First-principles data

r2SCAN+rVV10 gives the band of the O-H stretch of weakly hydrogen-bonded OH bonded to Si (one mode per cell) at the reacting site after the step O-HfCl3* + Me2NNH2 → O-HfCl2(NHNMe2)* + HCl (earlier: HfCl4 binds at O-H and loses Cl as HCl) on alpha-cristobalite SiO2 (101) surface carrying 4.9 × 10¹⁴ single silanols/cm² (slab model with a cell area of 1.6 nm²) (remark: not checked against measurements; the product may have lower forms) a per-cell infrared absorption intensity for light polarized normal to the surface of 4.9 km/mol.
PBEsol predicts that the band of the bend of OH bonded to two Al (mixed with the Si-O stretch of O bonded to two Al and Si; the 2nd highest in wavenumber of 3 such; one mode per cell) at the reacting site before the step O-SiMe3* + AlMe3 → O-AlMe2* + SiMe4 (earlier: SiMe3(NMe2) binds at O-H and loses NMe2 as HNMe2) on hydroxylated α-Al2O3(0001), with 15.3 bridging OH per nm² (1.4 nm² cell) (remark: not checked against measurements) has a per-cell infrared absorption intensity for light polarized normal to the surface of 24 km/mol.
PBEsol gives the band of the bend of SiH bonded to three Si (2 modes per cell) at the reacting site before the step Si-H* + HfCl4 → Si-Cl* + HfHCl3 on 2×1-reconstructed (100) face of silicon with one hydrogen atom chemisorbed on every dimer atom (slab model with a cell area of 1.2 nm²) (remark: not checked against measurements) a per-cell infrared absorption intensity for light polarized normal to the surface of 0.1 km/mol.
rev-vdW-DF2 gives the band of the Hf-N stretch of N bonded to two C and Hf (mixed with the torsion of CH3 bonded to N; one mode per cell) at the reacting site after the step N-H* + Hf(NMe2)4 → N-Hf(NMe2)3* + HNMe2 on amorphous Si3N4 with 4.3 NH2/nm² and 4.3 NH/nm² (slab model with a cell area of 1.2 nm²) (remark: not checked against measurements; one small patch, and a learned potential made the glass; the product may have lower forms; less sure, as it couples to atoms that were held) a per-cell infrared absorption intensity for light polarized normal to the surface of 5.1 km/mol.